Calculated properties

[r²SCAN+rVV10] cadmium bismuth antimonide (CdBiSb) [C2]: bulk modulus B = 35 GPa
[DFT (r2SCAN)] magnesium titanium tantalum nitride (Mg2TiTaN4) [P2/m]: imaginary part of the interband dielectric function at 0.5 eV = 2.1, imaginary part of the interband dielectric function at 0.75 eV = 0.53, imaginary part of the interband dielectric function at 1 eV = 0.26, imaginary part of the interband dielectric function at 1.25 eV = 0.18, imaginary part of the interband dielectric function at 1.5 eV = 0.25, imaginary part of the interband dielectric function at 2 eV = 0.22